Simulation summary

scalar-relativistic LDA run on neutral Sc atom interacting with a neutral Au atom in vacuum, head-on impact, CM-frame energies, lowest electronic state obtained (remark: not checked against measurements) finished: minimum approach distance at an energy of 1000 eV = 0.636 Å, minimum approach distance at an energy of 3000 eV = 0.4516 Å
r2SCAN ΔSCF on r2SCAN+rVV10 geometries run on adsorbate-free Ir(111), C atom (bonded to 3 F, and to Ir of the surface) of intact adsorbed CF3, surface coverage 0.98 nm⁻² (remark: not checked against measurements) finished: XPS chemical shift of C 1s vs. C bonded to 4 H in CH4(g) (adsorbate-free surface work function added) = 4.00 eV, C 1s binding-energy shift excluding final-state relaxation, with the pre-adsorption surface work function added (reference: C bonded to 4 H in gas-phase CH4) = 7.32 eV, screening contribution to the C 1s binding energy shift with respect to C bound to 4 H in gaseous CH4, with the work function of the adsorbate-free surface added = -3.32 eV